Calculated properties

| crystal | symmetry | case | functional | remark | result |
|---|---|---|---|---|---|
| hexagonal Sc3Ru3Ge2Si | No. 189 | (10-10) surface, film thickness 12.0 Å | r²SCAN+SOC | - | near-Fermi-level density of states (DOS, window half-width ≈ 0.2 eV) 0.446 states/eV per atom |
| Sr2BeP2 | Cmc21 | (100) surface, 3.9 Å film | DFT (r2SCAN) | - | ionization potential (IP) 4.3 eV |
| cubic V2Al3 | No. 213 | - | DFT (r2SCAN) | - | average volume per atom 15 Å^3/atom |
| orthorhombic Sc5Sb4Se | No. 71 | (001) surface, film thickness 10.1 Å | DFT (LDA) | - | WF 4.3 eV |
| cubic LaYAg2 | No. 225 | - | PET-MAD-S 1.6 (machine-learned potential) | - | formation enthalpy -0.3 eV atom⁻¹ |
| tetragonal Fe2PtPd | No. 123 | (110) surface, film thickness 7.6 Å | hybrid DFT (HSE06) | doubtful: the run may have ended in a false, metastable or unconverged electronic or spin state | magnetic moment 1.9 Bohr magnetons per atom |
| monoclinic Fe2P2O7 (iron(II) diphosphate) | No. 12 | (010) surface, film thickness 4.0 Å | PBEsol+SOC | - | magnetic moment 0.7 Bohr magnetons per atom |
| hexagonal CoCuSn2 | No. 187 | neutral Co vacancy defect (Vac_{Co}), 32-site supercell, all Δμ = 0 relative to the elemental phases | MACE-MPA-0 (machine-learned potential) | - | formation energy E_f 0.5 eV |
| orthorhombic Ti2Cr2N3 | No. 69 | - | DFT (r2SCAN) | - | lattice parameter a 5.838 Å; b 5.842 Å; c-axis lattice parameter 7.953 Å; mass density 5.921 g/cm^3; mean nearest-neighbor separation 1.987 Å; mean separation ⟨d⟩ between chromium and its 4 closest neighbors 2.026 Å |
| Sn3Si5C4Ge4 | Cm | - | DFT (r2SCAN) | - | mass density 4.999 g/cm^3; mean nearest-neighbor separation 2.093 Å; lattice parameter a 11.83 Å; b 7.345 Å; c-axis lattice parameter 8.668 Å; cell angle beta (conventional cell) 132.6 ° |
| tetragonal TaPt | No. 129 | neutral Pt-on-Ta antisite (Pt_{Ta}), simulation box of 32 atoms | TM | - | near-Fermi-level density of states (DOS, window half-width ≈ 0.4 eV) 0.593 states/eV per atom |
| NaIO3 | Pnma | (100) surface, 9.6 Å film | DFT (LDA) | - | ionization potential (IP) 6.9 eV |